{"compound": "gaseous Nb(O)Me", "system": "name: methyloxoniobium", "method": "ωB97M-V//ωB97X-D3(BJ)", "remark": "not checked against measurements; a ground state's spin is unsure", "adiabatic electron affinity [eV]": 0.99, "anion vertical detachment energy [eV]": 1.12}
{"compound": "gaseous RuCpH", "system": "name: (cyclopentadienyl)hydridoruthenium", "method": "CCSD(T)//ωB97X-D3(BJ)", "remark": "not checked against measurements; a ground state's spin is unsure", "adiabatic electron affinity [eV]": 0.54, "anion vertical detachment energy [eV]": 0.71}
{"compound": "gaseous Sb(NMe2)3", "system": "name: tris(dimethylamido)antimony", "method": "r2SCAN-D4//ωB97X-D3(BJ)", "remark": "not checked against measurements; the ion is at best metastable", "adiabatic electron affinity [eV]": -0.05, "anion vertical detachment energy [eV]": 0.75}
{"compound": "gaseous SbCl2", "system": "name: antimony dichloride", "method": "B2GP-PLYP-D3(BJ)//ωB97X-D3(BJ)", "remark": "not checked against measurements; a ground state's spin is unsure", "adiabatic electron affinity [eV]": 1.82, "anion vertical detachment energy [eV]": 1.91}